{"formula": "clean Si(111)-2×2 with adatoms", "case": "band of the Si-H stretch of SiH bonded to four Si (one mode per cell) at the reacting site after the step Si2H6(g) → Si2H5* + H* (at an adatom and the nearest rest atom (bare Si and bare Si)), 1.5 nm² supercell", "xc": "rev-vdW-DF2", "remark": "the product may have lower forms", "mean bond length ⟨r⟩ of the stretching bonds [Å]": 1.511}
{"formula": "OH-terminated α-cristobalite SiO2(101) with 4.9 single Si-OH groups per nm²", "case": "band of the Si-O stretch of OH bonded to Si (mixed with the bend of OH bonded to Si; motion of the slab's own bonds; 4 modes per cell) at the reacting site before the step O-H* + SiH2I2 → O-SiH2I* + HI, 1.6 nm² supercell", "xc": "r2SCAN+rVV10", "mean bond length ⟨r⟩ of the stretching bonds [Å]": 1.630, "Cartesian force constant of the bonded pair projected onto the bond axis [eV/Å²]": 26.4, "relative contribution of the named vibration to the band [%]": 50}
{"formula": "β-Si3N4(0001) with 6.0 OH/nm² and 6.0 NH/nm²", "case": "band of the N-H stretch of hydrogen-bonded NH bonded to two Si (9 modes per cell), 1.5 nm² supercell", "xc": "DFT (PBEsol)", "mean bond length ⟨r⟩ of the stretching bonds [Å]": 1.038}